DFT results

| Formula | Case | Functional | Remark | ΔBE(Mo 3d) vs. defect-free bulk [eV] |
|---|---|---|---|---|
| 2H-MoS₂ | pair made of O substituting for S and a H interstitial, 2H polytype, at the measured lattice, charge +1, atom: Mo with 1 O at 2.17 Å and 5 S at 2.39 to 2.40 Å, 2.2 Å from the defect | HSE06 ΔSCF on r2SCAN geometries | such values missed their lab check, which had only other elements | 0.66 |